adsorbate-free Ti(0001) surface, ordered monolayer of the carboxylic acid C7H6O2 (R-COOH → RCOO* + ½ H2, R = phenyl), 3.85 molecules per square nanometre, with 2 in the computational cell | optB88-vdW on rev-vdW-DF2 geometries (remark: not checked against measurements; r2SCAN+rVV10's magnetism here may be an artefact; noisy by about 0.05 eV) | surface work function prior to functionalisation 4.58 eV
adsorbate-free Ir(111) surface, ordered monolayer of the amine C6H7N (R-NH2 → RNH2*, R = phenyl), 4.49 molecules per square nanometre, with 2 in the computational cell | r2SCAN+rVV10 on rev-vdW-DF2 geometries (remark: not checked against measurements) | surface work function prior to functionalisation 5.64 eV
bare CoSi2(111), ending in a Si-Co-Si trilayer, ordered monolayer of the amine C18H39N (R-NH2 → RNH2*, R = octadecyl), 5.47 molecules per square nanometre, with 2 in the computational cell | r2SCAN+rVV10 on rev-vdW-DF2 geometries (remark: not checked against measurements) | surface work function prior to functionalisation 5.33 eV
adsorbate-free Pd(111) surface, ordered monolayer of the carboxylic acid C11H5F17O2 (R-COOH → RCOO* + ½ H2, R = 1H,1H,2H,2H-perfluorodecyl), 3.81 molecules per square nanometre, with 1 in the computational cell | optB88-vdW on rev-vdW-DF2 geometries (remark: not checked against measurements; r2SCAN+rVV10's magnetism here may be an artefact; noisy by about 0.05 eV) | surface work function prior to functionalisation 5.58 eV
adsorbate-free Cu(110) surface, ordered monolayer of the phosphonic acid C6H7O3P (R-PO(OH)2 → RPO3H* + ½ H2, R = phenyl), 4.46 molecules per square nanometre, with 2 in the computational cell | r2SCAN+rVV10 on rev-vdW-DF2 geometries (remark: not checked against measurements) | surface work function prior to functionalisation 4.56 eV
adsorbate-free Ta(110) surface, ordered monolayer of the carboxylic acid C13H10O2 (R-COOH → RCOO* + ½ H2, R = biphenyl-4-yl), 3.72 molecules per square nanometre, with 2 in the computational cell | BEEF-vdW on rev-vdW-DF2 geometries (remark: not checked against measurements) | surface work function prior to functionalisation 5.01 eV
bare (0001) surface of θ-TaN ending in an Ta layer, ordered monolayer of the thiol C8H18S (R-SH → RS* + ½ H2, R = octyl), 4.48 molecules per square nanometre, with 1 in the computational cell | BEEF-vdW on rev-vdW-DF2 geometries (remark: not checked against measurements) | surface work function prior to functionalisation 5.26 eV
bare RuAl(110), ordered monolayer of the carboxylic acid C7H5F9O2 (R-COOH → RCOO* + ½ H2, R = 1H,1H,2H,2H-perfluorohexyl), 2.28 molecules per nm², 2 per cell | optB88-vdW on rev-vdW-DF2 geometries (remark: not checked against measurements; r2SCAN+rVV10's magnetism here may be an artefact; noisy by about 0.05 eV) | surface work function prior to functionalisation 4.93 eV
bare Ag(111), ordered monolayer of the thiol C7H8S (R-SH → RS* + ½ H2, R = benzyl), 3.47 molecules per nm², 1 per cell | optB88-vdW on rev-vdW-DF2 geometries (remark: not checked against measurements; noisy by about 0.05 eV) | surface work function prior to functionalisation 4.82 eV
adsorbate-free Rh(111) surface, ordered monolayer of the thiol C6H6S (R-SH → RS* + ½ H2, R = phenyl), 4.6 molecules per square nanometre, with 2 in the computational cell | optB88-vdW on rev-vdW-DF2 geometries (remark: not checked against measurements; noisy by about 0.05 eV) | surface work function prior to functionalisation 5.47 eV
adsorbate-free NiAl(110), ordered monolayer of the phosphonic acid C2H7O3P (R-PO(OH)2 → RPO3H* + ½ H2, R = ethyl), 4.33 molecules per square nanometre, with 1 in the computational cell | optB88-vdW on rev-vdW-DF2 geometries (remark: not checked against measurements; noisy by about 0.05 eV) | surface work function prior to functionalisation 4.91 eV
adsorbate-free Al(111) surface, ordered monolayer of the thiol C11H24S (R-SH → RS* + ½ H2, R = undecyl), 3.63 molecules per square nanometre, with 1 in the computational cell | r2SCAN+rVV10 on rev-vdW-DF2 geometries (remark: not checked against measurements) | surface work function prior to functionalisation 4.17 eV
adsorbate-free TiN(100), ordered monolayer of the alkyne C20H38 (R-C≡CH → RCC* + ½ H2, R = octadecyl), 4.48 molecules per square nanometre, with 2 in the computational cell | optB88-vdW on rev-vdW-DF2 geometries (remark: not checked against measurements; noisy by about 0.05 eV) | surface work function prior to functionalisation 3.19 eV
adsorbate-free Re(0001) surface, ordered monolayer of the carboxylic acid C11H5F17O2 (R-COOH → RCOO* + ½ H2, R = 1H,1H,2H,2H-perfluorodecyl), 2.54 molecules per square nanometre, with 1 in the computational cell | optB88-vdW on rev-vdW-DF2 geometries (remark: not checked against measurements; noisy by about 0.05 eV) | surface work function prior to functionalisation 5.26 eV
bare tetragonal W2N(001), of the β-Mo2N type, ordered monolayer of the thiol C8H18S (R-SH → RS* + ½ H2, R = octyl), 3.64 molecules per nm², 2 per cell | BEEF-vdW on rev-vdW-DF2 geometries (remark: not checked against measurements) | surface work function prior to functionalisation 4.18 eV
bare Pt(111), ordered monolayer of the phosphonic acid C6H2F5O3P (R-PO(OH)2 → RPO3H* + ½ H2, R = pentafluorophenyl), 3.75 molecules per nm², 2 per cell | rev-vdW-DF2 (remark: not checked against measurements) | surface work function prior to functionalisation 5.99 eV
bare β-Mo2N(001), ordered monolayer of the amine C8H19N (R-NH2 → RNH2*, R = octyl), 3.69 molecules per nm², 2 per cell | BEEF-vdW on rev-vdW-DF2 geometries (remark: not checked against measurements; r2SCAN+rVV10's magnetism here may be an artefact) | surface work function prior to functionalisation 4.06 eV
adsorbate-free Ru(0001) surface, ordered monolayer of the phosphonic acid C12H27O3P (R-PO(OH)2 → RPO3H* + ½ H2, R = dodecyl), 4.54 molecules per square nanometre, with 2 in the computational cell | optB88-vdW on rev-vdW-DF2 geometries (remark: not checked against measurements; noisy by about 0.05 eV) | surface work function prior to functionalisation 5.32 eV
adsorbate-free TiC(100), ordered monolayer of the amine C8H19N (R-NH2 → RNH2*, R = octyl), 3.57 molecules per square nanometre, with 1 in the computational cell | optB88-vdW on rev-vdW-DF2 geometries (remark: not checked against measurements; noisy by about 0.05 eV) | surface work function prior to functionalisation 4.70 eV
bare RuO2(110), ordered monolayer of the thiol C6H6S (R-SH → RS* + H*, R = phenyl, H* on a surface anion), 2.55 molecules per nm², 1 per cell | r2SCAN+rVV10 on rev-vdW-DF2 geometries (remark: not checked against measurements; r2SCAN+rVV10's magnetism here may be an artefact) | surface work function prior to functionalisation 5.61 eV